Calculated properties

With rev-vdW-DF2, we obtain for the reaction O2* → 2 O* on Ru(0001) precovered with 1.3 dmbd per nm² (1.59 nm² cell, dmbd: 2,3-dimethylbutadiene) (remark: this method missed its lab check on clean surfaces' barriers; any barrier to entering the layer is left out) an energy of the activated complex relative to the reactant in the gas phase of -2.29 eV.

With RPBE//rev-vdW-DF2, we obtain for MoOCl4(ads) → MoCl4(ads) + O(ads) on Mo(110) at an O precoverage of 10.7 nm⁻² (1.12 nm² of surface per periodic cell) (remark: the layer has a lower arrangement that the search missed; the barrier may be far too high, as the path may not begin at the reactant's lowest pose; the layer rearranges into a higher form than its reference, and a lower one may exist) an energy of the activated complex relative to the reactant in the gas phase of 0.54 eV and a change in apparent activation energy relative to the clean surface, both measured from the gas phase of 4.30 eV.

Calculations on SiH3CH3(ads) → SiH2CH3(ads) + H(ads) on MoSi2(112) (tetragonal, Si termination, F precoverage 14.5 nm⁻²) (1.24 nm² of surface per periodic cell) with rev-vdW-DF2 (remark: this method missed its lab check on clean surfaces' barriers; the layer has a lower arrangement that the search missed; the surface itself rearranges; the layer rearranges into a higher form than its reference, and a lower one may exist; may include a further rebuilding of the surface) yield an energy of the activated complex relative to the reactant in the gas phase of 0.57 eV.

With optB88-vdW//rev-vdW-DF2, we obtain for the reaction Ir(MeCp)(cod)* → Ir(cyclo[C(CH2)CHCHCHCH])(cod)* + H* on Ir(111) precovered with 1.2 (MeCp) per nm² (1.61 nm² cell, cod: 1,5-cyclooctadiene) (remark: the same calculation in rev-vdW-DF2 missed its lab check on clean surfaces' barriers; any barrier to entering the layer is left out) an energy of the activated complex relative to the reactant in the gas phase of -0.36 eV.